Simulation summary

| compound | space group | functional | strongest Raman line [cm-1] | strongest Raman line percent of area | strongest Raman line efficiency [×10⁻⁹ per cm per sr] | total Raman efficiency [×10⁻⁹ per cm per sr] | mean electronic permittivity |
|---|---|---|---|---|---|---|---|
| Zr2TiO6 | P42/mnm | r2SCAN | 591 | 36 | 440 | 1200 | 5.34 |
| Mg<sub>3</sub>InGaO<sub>6</sub> | R3m, #160 | r2SCAN | 626 | 24 | 19 | 79 | 3.33 |
| Ta<sub>2</sub>Ru<sub>3</sub>Sn<sub>2</sub> | R3m, #160 | r2SCAN | 111 | 14 | 4600 | 34000 | 24.70 |
| CaZn<sub>7</sub>O<sub>8</sub> | P3m1, #156 | r2SCAN | 532 | 15 | 19 | 130 | 4.16 |